Computed values

Formula & System & Theory & Remark & Initial-state Ga 1s binding-energy shift (relative to its element's mean in the defect-free film) [eV] & Initial-state Ga 1s binding-energy shift (relative to the same atom without the defect) [eV] \\
\hline
non-crystalline InGaZnO4 formed by cooling at 3 kelvin per picosecond & Ga atom (bonded to 4 O; 3.73 Å from the defect) at interstitial H (charge -1; as a hydroxyl; nearest metals Ga at 2.4 Å, Ga at 2.5 Å, Zn at 2.5 Å, Ga at 2.8 Å and In at 2.8 Å) & r²SCAN & not checked against measurements; a learned potential made the glass; the structure isn't a minimum in HSE06; metals trap two of the electrons, and in HSE06 such forms are almost never as stable as charge +1; includes a lasting rearrangement of the glass; without the cell's charged background, about 0.2 eV higher per unit of positive charge; with the core hole its sign may differ & -0.52 & 0.04 \\